formula  space group  system  method  remark  electron affinity [eV]
(010)-oriented BaI4 surface  #2  15.7 Å thick  DFT-PBEsol  -  4.18
ZrSn2S5Se  #8  two-dimensional crystal, thickness 1 layer  TASK  -  5.27
(010)-oriented lanthanum indium oxide surface  #11  6.1 Å thick  DFT (r2SCAN)  -  2.37
silicon monophosphide  -  two-dimensional crystal  DFT (r2SCAN)  -  4.50
(11-20)-oriented MgYAlGe2 surface  #156  6.4 Å thick  r2SCAN+SOC  -  4.23
CdI2-type silicon(IV) sulfide  #164  two-dimensional crystal, thickness 1 layer  HISS  -  4.68
(100)-oriented CsTl2NbTe4 surface  #121  16.4 Å thick  optB88-vdW  -  4.01
(010)-oriented ScSbTe3 surface  #62  4.2 Å thick  DFT-PBEsol  -  4.31
(11-20)-oriented InAlAsSb surface  #160  4.3 Å thick  DFT (LDA)  -  3.77
TiGeO4  I-4m2  (100) surface, 5.6 Å film  DFT (r2SCAN)  -  4.38
(110)-oriented Cd2SSe surface  #141  7.8 Å thick  hybrid DFT (HSE06)  doubtful: this k-mesh is coarse for a metal  4.60
(010)-oriented aluminum orthoniobate surface  #15  10.1 Å thick  DFT-PBEsol  -  4.13
(110)-oriented BaSrTe2 surface  #123  13.6 Å thick  DFT-PBEsol  -  2.81
(110)-oriented La2OSe2 surface  #36  16.1 Å thick  hybrid DFT (HSE06)  -  3.23
(11-20)-oriented caesium bromide surface  #194  12.4 Å thick  HSE12  -  1.07
K2Po  Fm-3m  (111) surface, 14.3 Å film  DFT-PBEsol  -  1.87